{"compound": "the reaction SiBrI2* → SiI2* + Br* on Si-terminated TiSi(210) (axes b < c < a)", "method": "rev-vdW-DF2", "remark": "not checked against measurements; a bond is so stretched that an adsorbate may be little more than its pieces", "energy change of the surface reaction, each species adsorbed on its own [eV]": -0.27}
{"compound": "H-terminated Si(110) except at the reaction site", "system": "reaction CH3* + H* → CH4(g) (recombinative desorption) at two bonded surface atoms (Ge-CH3 and Ge-H), 1.25 nm² cell", "method": "r²SCAN+rVV10", "remark": "not checked against measurements", "net reaction energy to the desorbed, separated products [eV]": 1.09, "surface reaction energy excluding product desorption [eV]": 0.93, "energy needed to release the adsorbed product into the gas phase [eV]": 0.16}